Compound & Symmetry & Case & Theory & Remark & Result \\
\hline
AgAl6 & R-3 & (11-20) surface, 11.3 Å film & PBEsol & - & mean density of states in a window of roughly ±0.2 eV centred on EF 0.405 states/eV per atom \\
orthorhombic PtZnGa₈ & #21 & (010) facet, film thickness 11.5 Å & PBE & - & mean density of states in a window of roughly ±0.2 eV centred on EF 0.389 states/eV per atom \\
trigonal Hf₂ZrC₃ & #164 & (101̄0) facet, film thickness 5.7 Å & r²SCAN & - & mean density of states in a window of roughly ±0.2 eV centred on EF 0.639 states/eV per atom \\
Au3Cu & Pm-3m & (111) surface, 6.9 Å film & SCAN & - & mean density of states in a window of roughly ±0.2 eV centred on EF 0.403 states/eV per atom \\
hexagonal HfTe₂ & #186 & - & vdW-DF-C09 & - & mean density of states in a window of roughly ±0.2 eV centred on EF 0.296 states/eV per atom \\
SrAl4 & I4/mmm & - & PBE+D3(BJ) & - & mean density of states in a window of roughly ±0.2 eV centred on EF 0.237 states/eV per atom \\
CsCl-type RuTi & - & (110) facet, film thickness 12.9 Å & PBEsol & - & mean density of states in a window of roughly ±0.2 eV centred on EF 0.623 states/eV per atom \\
cubic ThB₁₂ & #225 & (001) facet, film thickness 3.8 Å & rVV10 & doubtful & mean density of states in a window of roughly ±0.2 eV centred on EF 0.156 states/eV per atom \\
TiTaC2 & R-3m & (11-20) surface, 9.3 Å film & PBEsol & - & mean density of states in a window of roughly ±0.2 eV centred on EF 0.373 states/eV per atom \\
ullmannite-type PdSbS & - & (001) facet, film thickness 6.3 Å & r2SCAN+rVV10 & - & mean density of states in a window of roughly ±0.2 eV centred on EF 0.431 states/eV per atom \\
monoclinic AgCu₂Al₃ & #10 & - & LDA & - & mean density of states in a window of roughly ±0.2 eV centred on EF 0.317 states/eV per atom \\
bcc Fe & #229 & (110) facet, film thickness 9.9 Å & RPBE & - & mean density of states in a window of roughly ±0.2 eV centred on EF 1.148 states/eV per atom; spin polarization around the Fermi energy 18.25 %; largest on-site spin moment 2.519 μ_B \\
TiMoGeSi3 & C2 & (100) surface, 4.1 Å film & PBEsol & - & mean density of states in a window of roughly ±0.2 eV centred on EF 0.508 states/eV per atom \\
CoNiSi4 & P4/mmm & (101) surface, 12.4 Å film & PBEsol & - & mean density of states in a window of roughly ±0.2 eV centred on EF 0.274 states/eV per atom \\
rhombohedral Ge₃C & #160 & (112̄0) facet, film thickness 7.3 Å & PBEsol & - & mean density of states in a window of roughly ±0.2 eV centred on EF 0.232 states/eV per atom \\
rhombohedral TiTaCN & #160 & (112̄0) facet, film thickness 9.2 Å & r²SCAN & doubtful & mean density of states in a window of roughly ±0.2 eV centred on EF 0.288 states/eV per atom \\
tetragonal CaCo₂As₂ & #139 & (101) facet, film thickness 11.2 Å & PBE & - & mean density of states in a window of roughly ±0.2 eV centred on EF 0.715 states/eV per atom; spin polarization around the Fermi energy 15.27 %; largest on-site spin moment 0.366 μ_B \\
monoclinic Fe₃PtNi₂ & #12 & (100) facet, film thickness 11.5 Å & PBEsol & - & mean density of states in a window of roughly ±0.2 eV centred on EF 0.795 states/eV per atom; spin polarization around the Fermi energy -48.51 %; largest on-site spin moment 2.982 μ_B \\
monoclinic LiAg₂ & #10 & (001) facet, film thickness 20.2 Å & r²SCAN & - & mean density of states in a window of roughly ±0.2 eV centred on EF 0.286 states/eV per atom \\
CrP & P63/mmc & (11-20) surface, 9.1 Å film & LDA & doubtful & mean density of states in a window of roughly ±0.2 eV centred on EF 0.868 states/eV per atom \\
MnP-type NiSi & - & (100) facet, film thickness 15.3 Å & LDA & - & mean density of states in a window of roughly ±0.2 eV centred on EF 0.401 states/eV per atom \\
orthorhombic VPtNi & #44 & (110) facet, film thickness 6.5 Å & PBE & - & mean density of states in a window of roughly ±0.2 eV centred on EF 0.899 states/eV per atom \\
orthorhombic Al₂Cu & #71 & (001) facet, film thickness 4.1 Å & r2SCAN+D3(BJ) & - & mean density of states in a window of roughly ±0.2 eV centred on EF 0.337 states/eV per atom \\
tetragonal Ti₂VN₃ & #139 & - & r²SCAN & - & mean density of states in a window of roughly ±0.2 eV centred on EF 0.521 states/eV per atom \\
beta1-Ni₃Si & - & - & LDA & doubtful & mean density of states in a window of roughly ±0.2 eV centred on EF 0.461 states/eV per atom \\
tetragonal ordered In₀.₅Ga₀.₅Bi & #137 & (001) facet, film thickness 9.9 Å & rSCAN & doubtful & mean density of states in a window of roughly ±0.2 eV centred on EF 0.323 states/eV per atom \\
monoclinic SrHf₅ & #10 & - & r²SCAN & - & mean density of states in a window of roughly ±0.2 eV centred on EF 1.145 states/eV per atom \\
rhombohedral ScSbSeTe₂ & #160 & - & PBE & doubtful & mean density of states in a window of roughly ±0.2 eV centred on EF 0.020 states/eV per atom \\
orthorhombic IrPtGeSi & #31 & - & optB88-vdW & - & mean density of states in a window of roughly ±0.2 eV centred on EF 0.142 states/eV per atom \\
Ti & - & film with its surfaces parallel to the (0001) planes, ~9 Å thick, outermost Ti replaced by Ag & PBE & - & mean density of states in a window of roughly ±0.2 eV centred on EF 1.095 states/eV per atom \\
orthorhombic Ta₂WSi₆ & #21 & - & PBEsol & - & mean density of states in a window of roughly ±0.2 eV centred on EF 0.291 states/eV per atom \\
GeNiSi & - & film with its surfaces parallel to the (110) planes, ~8 Å thick, outermost Si replaced by Fe & PBEsol & - & mean density of states in a window of roughly ±0.2 eV centred on EF 0.607 states/eV per atom; spin polarization around the Fermi energy -24.34 %; largest on-site spin moment 2.847 μ_B \\